Calculated properties

interstitial H atom in the vicinity of the a-HfO2/a-InGaZn4O7 interface, distance to interface 2 = 5.8 Å, in a-HfO2, CN(O) = 1 at q = +1, CN(Hf) = 2 at q = -1 by TASK (remark: one site in one model; a metastable level in HSE06; the same calculation in HSE06 missed its lab check) => Et − Ev (0/-1), a-InGaZn4O7 1.31 eV
an O vacancy with added N near the interface of amorphous Al2O3 on amorphous InGaZn4O7, 0.2 Å into the amorphous InGaZn4O7 from interface 2 by TASK (remark: one site in one model; the glass itself may hold the carrier; the same calculation in HSE06 missed its lab check) => Et − Ev (+2/0), a-InGaZn4O7 0.79 eV